GeSi4C (P3m1, #156) was studied in vdW-DF-cx, where its near-Fermi-level density of states (DOS, window half-width ≈ 0.2 eV) equals 0.138 states/eV per atom.

Within PBE, Cd2Zn4S3Te3 (Cm, #8) (biaxially strained by +2% in the (001) plane) is found to have an electron band mass of 0.09 m0.

Within PBE, ordered Ge0.5Si0.5O2 (I-4, #82) (biaxially strained by -0.75% in the (110) plane) is found to have a strain energy of 0.515 meV atom⁻¹ and an average in-plane stress (tensile positive) of -0.534 GPa.

Within HSE06, GeHf3O8 (Immm, #71) is found to have a calculated band-gap energy of 3.93 eV.

YInN2 (P-3m1, #164) (at p = 2 GPa) was studied in PBEsol, where its (V − V0)/V0 equals -1.123 %.

Within PBEsol, SrMg2In (P4/mmm, #123) is found to have a theoretical density of 3.675 g/cm³, a ⟨dNN⟩ of 3.192 Å, an a-axis length of 3.908 Å, a unit-cell parameter c of 7.429 Å and an avg. NN distance at the In site (8 neighbors) of 3.154 Å.

TiSnS4 (P-3m1, #164) (biaxially strained by -2.4% in the (0001) plane) was studied in PBE+D3(BJ) (remark: doubtful: the gap is so narrow that the bands may be crossed or inverted), where its calculated band-gap energy equals 0.11 eV.

alpha-Ta2C (biaxially strained by -2% in the (0001) plane) was studied in PBEsol, where its a-axis length equals 3.036 Å, its unit-cell parameter c equals 4.983 Å, its theoretical density equals 15.61 g/cm³, its ⟨dNN⟩ equals 2.163 Å, its shortest Ta–neighbor distance in the first coordination shell equals 2.163 Å and its d_max from Ta to its first coordination shell equals 2.163 Å. Experiment gives unstrained Ta2C (P-3m1) a density of 15.1 g/cm³ (298 K). Experiment gives unstrained Ta2C (anti-CdI2 type, P-3m1) a = 3.104, c = 4.939 Å (neutron powder diffraction).